Compound & Case & Functional & Remark & Thermodynamic threshold energy at 0 K [eV] \\
\hline
gas-phase dissociative electron attachment e⁻ + GeMe3(Me-amd) → GeMe2(Me-amd)⁻ + CH3 & Me-amd: N,N'-dimethylacetamidinato & ωB97M-V//ωB97X-D3(BJ) & not checked against measurements & 1.69 \\
gas-phase dissociative ionization e⁻ + GeH2(OMe) → GeH(OMe) + H⁺ + 2 e⁻ & - & CCSD(T)//ωB97X-D3(BJ) & not checked against measurements & 15.35 \\